Simulation summary

tungsten diboride [#166] was studied in DFT (PBEsol), where its bulk resistivity × MFP, c direction equals 6.419 10⁻¹⁶ Ω m².
wurtzite beryllium selenide was studied in PBE+D3(BJ), where its V/N equals 16.7 Å³/atom.